Calculated properties

Er2EuRu2Ga3 [Cmcm]; PBE+U; a 4.454 Å; lattice constant b 10.28 Å; c lattice constant 14.73 Å
ordered Hf0.5Zr0.5TiMoN3 [Pm], -1% biaxial strain in the (001) plane; r2SCAN; D(E) averaged from about 0.4 eV below to about 0.4 eV above EF 0.302 states/eV per atom; energy relative to the unstrained structure 3.223 meV per atom; average in-plane stress (σxx + σyy)/2 (tensile > 0) -4.684 GPa
W2MoO9 [Cmmm]; PET-MAD-S 1.6 (machine-learned potential); polycrystalline shear modulus in the Voigt-Reuss-Hill approximation 110.3 GPa; E_VRH 271.1 GPa
CdZn4O5 [R3m], on the lattice of MgZn4O5; r2SCAN; computed minimum direct band gap 0.501 eV
LiCrNbO4 [P4322]; r2SCAN (remark: doubtful: it includes the strain energy of another functional's geometry); formation energy -2.45 eV atom⁻¹
Mo4SeTe7 [Pm]; rev-vdW-DF2 (remark: doubtful); directional harmonic mean hole mass ⟨1/mh*⟩⁻¹ 2.037 m₀
ordered InP0.25As0.5Sb0.25 [P3m1]; PBEsol; lowest zone-center optical phonon frequency (negative if imaginary) 28.75 cm^-1
GaBGeO [P3m1], at 10 GPa; PBEsol; a 3.314 Å; c lattice constant 5.318 Å; density ρ 5.554 g/cm^3; nearest-neighbor distance averaged over all atoms 1.800 Å; mean distance between the germanium site and the 3 closest atoms 2.027 Å
CoFe [Cmmm]; PBE; D(E) averaged from about 0.2 eV below to about 0.2 eV above EF 0.856 states/eV per atom; Fermi-surface average of vF 3.718 10⁵ m/s; spin polarization near the Fermi level -64.85 %; largest on-site spin moment 2.589 Bohr magnetons; vs experiment: CoFe (Pm-3m): ordered moment = 2.9 μB (for Fe, ordered alloy, neutron diffraction and magnetometer)
C11b TaNi2, +2.25% biaxial strain in the (100) plane; PBE (remark: without LO-TO splitting); maximum zone-center phonon frequency (no LO-TO splitting) 228 cm^-1
Mn2Fe3Pt3 [Pmm2]; PET-OMat-S (machine-learned potential); V/N 12.4 Å^3/atom
Ge2InSbTe5 [R3m], on the lattice of Ge2BiSbTe5; r²SCAN+rVV10; computed energy band gap 0.00 eV
ordered Ga0.75Al0.25P0.25As0.75 [Cm], +0.8% biaxial strain in the (010) plane; r2SCAN; effective mass of electrons 0.10 m₀
NbRu [P4/mmm]; PBEsol; formation energy -0.18 eV atom⁻¹
VPtS4 [P2/m], at 0.5 GPa; PBE+D3(BJ); total magnetic moment per atom 0.18 μB/atom
ordered Mg0.5Zn0.5Te [P3m1]; LDA (remark: doubtful); lowest zone-center optical phonon frequency (negative if imaginary) 32.25 cm^-1